First-principles data

Formula; Symmetry; System; Method; Remark; Formation energy per atom [eV atom⁻¹]; measured
Bi2InSbTe6; Cm, #8; -; PET-OMat-S+D3(BJ) (machine-learned potential); -; -0.20; -
Na4Ag2SbAs; Amm2, #38; -; PET-MAD-S 1.6 (machine-learned potential); -; -0.46; -
Ge2Sb2SeTe4; Cm, #8; -; PET-OMat-S (machine-learned potential); -; -0.10; -
Al7InP6As2; C2, #5; -; PBE; -; -0.54; -
Cd5ZnSe3Te3; Cm, #8; -; AM05; doubtful: it includes the strain energy of another functional's geometry; -0.39; -
BaPb; Cmcm, #63; -; PET-OMat-S (machine-learned potential); -; -0.59; formation enthalpy = -150 kJ/mol
AgBiS2; R-3m, #166; -; PET-OMat-S+D3(BJ) (machine-learned potential); -; -0.25; AgBiS2 (phase not stated): formation enthalpy = -0.3073 eV/atom (298 K, EMF)
HfZrCN; R3m; -; r2SCAN; -; -1.57; -
Co2AgCu; Cm, #8; -; r2SCAN; doubtful: it includes the strain energy of another functional's geometry; 0.32; -
tetradymite-type Sb2SeTe2; R-3m; sheet, 1 layer; LDA; doubtful: it includes the strain energy of another functional's geometry; -0.12; -
Pd3PtGe2Si2; Cm; -; PBEsol; doubtful: it includes the strain energy of another functional's geometry; -0.58; -
GaAl5AsP5; Pmm2, #25; -; LDA; -; -0.57; -
CaSn; Cmcm; -; PBEsol; doubtful: it includes the strain energy of another functional's geometry; -0.63; formation enthalpy = -38 kcal/mol (298 K)
SnPtSe4; C2/m, #12; freestanding sheet, 1 layer; PBEsol; doubtful: it includes the strain energy of another functional's geometry; -0.36; -
Ag3Cu2Cl5; C2/m, #12; -; PBE; -; -0.54; -
Sb4Se3Te3; C2/m, #12; -; r2SCAN+D3(BJ); doubtful: it includes the strain energy of another functional's geometry; -0.17; -
HfSiC2; R3m, #160; -; r2SCAN; doubtful: it includes the strain energy of another functional's geometry; -0.17; -
MgCd3SSeTe2; Pmm2, #25; -; LAK; doubtful: it includes the strain energy of another functional's geometry; -0.83; -
LuLaTe6; Amm2, #38; -; vdW-DF-C09; doubtful: it includes the strain energy of another functional's geometry; -0.96; -
Ga3Sc2AlN6; P31m; -; PBEsol; -; -1.10; -
Ge4OS3; Pm, #6; -; LDA; doubtful: it includes the strain energy of another functional's geometry; -0.55; -
RuCuAl2; P4/mmm; -; PBEsol; -; -0.51; -
YScTaNbO8; P2, #3; -; r2SCAN+D3(BJ)-ATM; -; -3.47; -
Ti3CN2; I4/mmm, #139; -; RPBE; doubtful: it includes the strain energy of another functional's geometry; -1.34; -
Gd2ThFe9; R3m, #160; -; PBEsol; -; -0.02; -
InTe; P63/mmc, #194; freestanding sheet, 1 layer; LDA; doubtful: it includes the strain energy of another functional's geometry; -0.22; -
Al4As3P; P-43m; -; r2SCAN; -; -0.66; -
HgPBr; Cm, #8; freestanding sheet, 1 layer; PBE+D3(BJ); -; 0.07; -
ScGaO3; R-3, #148; -; PBEsol; -; -2.71; -
InAlPAs; R3m, #160; -; PET-MAD-S 1.6 (machine-learned potential); -; -0.48; -
Li4C2PN3; Amm2, #38; -; vdW-DF-cx; -; -0.46; -
In3GaTe4; I422, #97; -; LDA; -; -0.23; -